Calculated properties

monoclinic NaMnF₄ (P2₁/c, monoclinic), (010)-oriented surface, F termination above F and NaMn
functional: r2SCAN+U
site-projected magnetic moment of the outermost Mn atoms: 3.20 Bohr magnetons

bixbyite In2O3 (Ia-3), Ca on In's site
functional: HSE06 hybrid DFT
total magnetic moment in charge state 0: 1 Bohr magnetons
total magnetic moment in charge state -1: 0 Bohr magnetons

Zn4Te3Se (P-43m), Se vacancy
functional: DD-RSH-CAM
(0/2+) defect level above the top of the valence band: 1.20 eV
(0/2+) defect level below the bottom of the conduction band: 1.33 eV

rhombohedral Ca₃Ag₂Al₇ (R3̄m, rhombohedral), (0001)-oriented surface, Ca termination above 3 Al
functional: r2SCAN meta-GGA
electron work function: 1.66 eV

Ca2MgO3 (P-3m1), Co on Mg's site, in the growth that favours it most
functional: r2SCAN with HSE06 band edges
charge-state +3 formation energy (E_F at the VB maximum): -2.32 eV
charge-state +2 formation energy (E_F at the VB maximum): -2.37 eV
charge-state +1 formation energy (E_F at the VB maximum): -1.61 eV
charge-state 0 formation energy (E_F at the VB maximum): 0.03 eV
charge-state -1 formation energy (E_F at the VB maximum): 3.93 eV

triclinic HgNpCl₅ (P1̄, triclinic)
functional: r2SCAN+rVV10
μ_0M_s: 0.17 T

tetragonal NiPdGe (P4/nmm, tetragonal), dilute Ga impurity
functional: r2SCAN meta-GGA
remark: it replaces Ge; with a chemical potential of -1.06 eV for the replaced atom
solution energy relative to the elemental solute: -1.39 eV

orthorhombic NaNb₃O₈ (Ibam, orthorhombic), (011)-oriented surface, O termination above O, from the bulk band edges
functional: HSE06 hybrid DFT
ionization potential (IP): 9.09 eV

monoclinic ZrO₂, complex of gallium substituting for zirconium and hafnium substituting for zirconium
functional: HSE06 hybrid DFT
remark: the host may rearrange around Ga_Zr–Hf_Zr(+2); shallow levels aren't counted
most positive stable net charge: 2 e

hexagonal Nd₃MnAlS₇ (P6₃, hexagonal), (101̄0)-oriented surface, half a layer of Mn termination above 2 S
functional: r2SCAN meta-GGA
shift of the outer Mn atoms toward the vacuum, relative to the slab midplane: -0.40 Å

monoclinic HfZrO₄ (Pc, monoclinic), lanthanum substituting for zirconium, an ordered alloy
functional: HSE06 hybrid DFT
remark: the host may rearrange around La_Zr(+2); another spin is within 0.1 eV
total magnetic moment in charge state +2: 3 Bohr magnetons

weberite-type Gd₃NbO₇ (C222₁, orthorhombic), neutral missing niobium atom, Nb-rich
functional: r2SCAN meta-GGA
formation enthalpy: 14.55 eV